DFT results

With HSE06, we obtain for V3SnO8 (P2) a mean density of states in a window of roughly ±0.4 eV centred on EF of 0.001 states/eV per atom and a maximum local spin moment of 0.893 μB.